{"formula": "wolframite-type GaTaO4", "case": "Ta-site Sr, substituted fraction x = 1/4", "xc": "PET-OMat-S (machine-learned potential)", "energy of substitution [eV]": 6.83}
{"formula": "HfTiS2Se2", "sg": "C2/m", "case": "sheet, 4 layers", "xc": "SCAN+rVV10", "E_vac − E_CBM [eV]": 5.58}
{"formula": "(0 0 1)-oriented Nb2V2C3 surface", "sg": "C2/m", "case": "14.9 Å thick layer", "xc": "r²SCAN+SOC", "electronic density of states near the Fermi level (within about 0.2 eV) [states/eV per atom]": 0.506}
{"formula": "ordered Cd0.25Zn0.75S", "sg": "Pmn21", "xc": "PET-MAD-S 1.6 (machine-learned potential)", "cell volume per atom [Å³/atom]": 20.9}
{"formula": "ordered Mg0.4Cd0.2Zn0.4O", "sg": "I-4m2", "case": "Mg-site La, substituted fraction x = 1/10", "xc": "GGA-PBEsol", "energy of substitution [eV]": -0.91}
{"formula": "(1 1 0)-oriented Mg2AuAg surface", "sg": "Fm-3m", "case": "11.5 Å thick layer", "xc": "LDA", "WF [eV]": 4.33}
{"formula": "(0 0 1)-oriented SrGeSe3 surface", "sg": "C2/m", "case": "18.8 Å thick layer", "xc": "LDA", "E_vac − E_CBM [eV]": 3.98}
{"formula": "(1 1 0)-oriented TaCoCuAl surface", "sg": "P4mm", "case": "6.0 Å thick layer", "xc": "r²SCAN", "average nearest-neighbour interatomic distance [Å]": 2.433, "film thickness (nucleus to nucleus) [Å]": 4.357, "minimum interatomic distance [Å]": 2.338}